Calculated properties

[transition-state theory on ωB97M-V//r2SCAN+rVV10] amorphous SiO₂ slab bearing 4.1 surface Si-CH₃ groups per nm², aniline adsorbed, A = 1.45 nm², P = 10 Pa (remark: not checked against measurements; one patch of a glass that a learned potential made; the slab may have a lower form): common logarithm of the fraction of sites occupied by the intact molecule at equilibrium at 250 °C, disregarding reactions = -4.8
[LAK on r2SCAN geometries] low-density amorphous InGaZnO₄ (5.24 g/cm³), Ga atom (bonded to 4 O; 2.91 Å from the defect) at an O vacancy holding one H (charge -1; as H on metal; the missing O was bonded to 2 Ga and 1 Zn; nearest metals Zn at 1.5 Å, Ga at 1.7 Å, Ga at 2.1 Å, In at 3.3 Å and In at 3.8 Å) (remark: such values missed their lab check; a learned potential made the glass; metals trap two of the electrons, and in HSE06 such forms are almost never as stable as charge +1): ⁷¹Ga quadrupolar coupling constant C_Q = -17.3 MHz
[transition-state theory on r2SCAN+rVV10] bare ruthenium(0001), methanethiol adsorbed, 1.01 nm² supercell: Arrhenius E_des for intact molecular desorption at 250 °C = 1.70 eV, log10 of the attempt frequency for molecular desorption in s⁻¹ at 250 °C = 17.2, log10 of the first-order rate constant for molecular desorption in s⁻¹ at 150 °C = -3.0, log10 of the first-order rate constant for molecular desorption in s⁻¹ at 250 °C = 0.9, log10 of the first-order rate constant for molecular desorption in s⁻¹ at 350 °C = 3.5, log10 of the first-order rate constant for molecular desorption in s⁻¹ at 450 °C = 5.3
[r2SCAN ΔSCF] m-hafnium(IV) oxide, (N_O + Hᵢ) complex, charge 0, on the O site with 3 Hf at 2.04 to 2.14 Å, atom: O with 4 Hf at 2.12 to 2.28 Å and 1 N at 2.58 Å, 2.6 Å from the defect (remark: such values missed their lab check): oxygen 1s core-electron binding energy minus its value at the same site in the defect-free lattice = -0.15 eV, O 1s core-level shift with respect to the site-averaged pristine bulk value = 0.09 eV, initial-state O 1s binding-energy shift with respect to the corresponding site in the pristine crystal = -0.11 eV, final-state term of the O 1s CLS (referenced to the equivalent site in the defect-free bulk) = -0.04 eV